Calculated properties

With OFR2, we obtain for TiRu3Al2 (Cmmm) (remark: doubtful: it includes the strain energy of another functional's geometry) a heat of formation of -0.73 eV per atom.

Calculations on trigonal Ta<sub>4</sub>Nb<sub>5</sub> (10-10) (P-3m1) (t<sub>film</sub> = 4.0 Å) with DFT-HSE06 yield an average DOS within approximately ±0.2 eV of the Fermi level of 1.011 states/eV per atom.